| Formula | System | Functional | Remark | Thermochemical threshold energy at 0 K [eV] |
|---|---|---|---|---|
| gas-phase dissociative electron attachment e⁻ + Al(NEt2)3 → Al(NEt2)2 + NEt2⁻ | - | B2GP-PLYP-D3(BJ)//ωB97X-D3(BJ) | not checked against measurements | 3.30 |
| gas-phase dipolar dissociation e⁻ + SeH(NH2) → SeH⁻ + NH2⁺ + e⁻ | - | ωB97M-V//ωB97X-D3(BJ) | not checked against measurements | 11.36 |
| dissociative electron capture by gaseous W(CO)5(OH2) to form the W(CO)4(OH2)⁻ anion and neutral CO | - | B2GP-PLYP-D3(BJ)//ωB97X-D3(BJ) | not checked against measurements | 0.51 |
| dissociative ionization of gas-phase ScCl3(C2H4) by electron impact to give ScCl2(C2H4)⁺ + Cl + 2e⁻ | - | CCSD(T)//ωB97X-D3(BJ) | not checked against measurements | 11.71 |
| gas-phase dissociative ionization e⁻ + nPrSH → CH3CH2CH2S⁺ (rearranged) + H + 2 e⁻ | parent molecule: 1-propanethiol | r2SCAN-D4//ωB97X-D3(BJ) | not checked against measurements | 10.45 |
| electron-attachment-induced cleavage of vapor-phase InH3 into neutral InH2 and the atomic hydrogen anion | - | ωB97M-V//ωB97X-D3(BJ) | not checked against measurements | 2.30 |
| dissociative ionization of gas-phase VOBr3 by electron impact to give VOBr2⁺ + Br + 2e⁻ | - | r2SCAN-D4//ωB97X-D3(BJ) | not checked against measurements | 12.35 |
| gas-phase dissociative ionization e⁻ + AlMe(NMe2)2 → AlMe(NMe2)⁺ + NMe2 + 2 e⁻ | - | B2GP-PLYP-D3(BJ)//ωB97X-D3(BJ) | not checked against measurements | 10.11 |
| gas-phase dissociative ionization e⁻ + SnCl3(OPh) → SnCl3⁺ + OPh + 2 e⁻ | - | PBE0-D3(BJ)//ωB97X-D3(BJ) | not checked against measurements | 10.87 |
| the gas-phase dissociative ionization e⁻ + SiMe3(CF3) → SiMe2(CF3)⁺ + CH3 + 2 e⁻ | - | ωB97M-V//ωB97X-D3(BJ) | not checked against measurements | 11.21 |
| gas-phase ion-pair formation e⁻ + Ni(acac) → Ni⁺ + acac⁻ + e⁻ | acac: acetylacetonato | r2SCAN-D4//ωB97X-D3(BJ) | not checked against measurements | 9.70 |
| the gas-phase dissociative electron attachment e⁻ + GeS2 → GeS⁻ + S | - | B2GP-PLYP-D3(BJ)//ωB97X-D3(BJ) | not checked against measurements | 2.10 |